Formula & Symmetry & System & Theory & Remark & Result \\
\hline
cubic GaAs & No. 216 & Al on Ga's site at the Ga core of the 30° Shockley partial, Burgers vector 1/6⟨112⟩, line along ⟨110⟩, glide plane (111), core structure: glide set, with its core atoms paired along the line, one defect per 16.0 Å of line & r2SCAN & - & d$_{NN}$(Al) at the dislocation core, q = 0 2.45 angstrom; Löwdin charge on Al at the dislocation core in charge state 0 0.38 e; lowest-energy site to core center distance (q = 0) 3.3 angstrom; Voronoi excess volume, before segregation, of its most favourable core site at charge 0 1.4 % \\
amorphous GeSe with one added Al atom & - & total cell charge +1, mean over cells of the lowest-energy site & r2SCAN & this method missed its lab check; a learned potential made the glass & d$_{NN}$ of Al 2.34 angstrom \\